Task: estimate the hybrid DFT (HSE06) result for C substituting for N (3-fold site) in BaN3Cl [P21/m] (1 in 18).
Answer: substitution energy E_sub 2.6 eV

Q: What does DFT (r2SCAN) give for Zn replacing Hg in AgHg2AlTe4 [I-42m] (1 in every 8 substituted)?
A: The substitution energy E_sub is -0.7 eV.

Task: estimate the MACE-MPA-0 (machine-learned potential) result for Hg replacing Au in Ti3Ni2Au3 [P-62m] (1 in every 9 substituted).
Answer: substitution energy E_sub 0.7 eV

Q: What does r2SCAN+D3(BJ)-ATM give for Lu replacing Y (6-fold site) in Y3RuO7 [C2221] (1 in every 12 substituted) (remark: not the ground state; doubtful: it includes the strain energy of another functional's geometry)?
A: The substitution energy E_sub is 0.3 eV.

Q: What does DFT (PBEsol) give for Sn replacing Al (15-fold site) in Fe3Al2Si3 [P-1] (1 in every 8 substituted)?
A: The substitution energy E_sub is 1.7 eV.

Q: What does BEEF-vdW give for Ge replacing Al in Ca3Al3Si2TaO14 [P321] (1 in every 9 substituted) (remark: doubtful: the cell isn't fully relaxed)?
A: The substitution energy E_sub is 5.5 eV.

Q: What does PET-MAD-S 1.6 (machine-learned potential) give for Sb replacing Pt in pyrite PtN2 (1 in every 16 substituted)?
A: The substitution energy E_sub is 0.9 eV.

Q: What does DFT (PBEsol) give for Cl replacing S (6-fold site) in La3NOS2 [C2/m] (1 in every 8 substituted)?
A: The substitution energy E_sub is 0.3 eV.

Task: estimate the SevenNet-0 (machine-learned potential) result for P replacing As (next to 3 Al and 1 In) in In2Al4As3Sb3 [P1] (1 in every 6 substituted).
Answer: substitution energy E_sub 0.0 eV

Task: estimate the PET-OMat-S (machine-learned potential) result for Pt substituting for Si in Ni3Si [Pm-3m] (1 in 8).
Answer: substitution energy E_sub 2.1 eV

Q: What does PET-MAD-S 1.6 (machine-learned potential) give for Zn replacing Mg in Mg3Rh3Ge [R-3m] (1 in every 12 substituted)?
A: The substitution energy E_sub is 0.1 eV.

Q: What does optB88-vdW give for As replacing Si (site 2 of 4) in SnSi2 [P2/m] (1 in every 16 substituted) (remark: doubtful: it includes the strain energy of another functional's geometry)?
A: The substitution energy E_sub is 0.1 eV.

Task: estimate the mBEEF result for Nb replacing Ti in CdI2-type TiTe2 (1 in every 9 substituted) (remark: doubtful: it includes the strain energy of another functional's geometry).
Answer: substitution energy E_sub 1.1 eV

Q: What does DFT (PBEsol) give for Sr replacing Cs (next to 1 Bi, 4 Cs, 3 Rb and 3 Sb) in Cs4Rb2SbBi [P-6m2] (1 in every 16 substituted)?
A: The substitution energy E_sub is 0.2 eV.

Q: What does optB88-vdW give for Ag replacing Rh in Ca2Rh3Pt [R-3m] (1 in every 12 substituted) (remark: doubtful: it includes the strain energy of another functional's geometry)?
A: The substitution energy E_sub is 0.2 eV.

Q: What does N12 give for Si replacing Se (site 1 of 2) in TaSe2 [Cm] (1 in every 24 substituted) (remark: doubtful: it includes the strain energy of another functional's geometry)?
A: The substitution energy E_sub is 2.3 eV.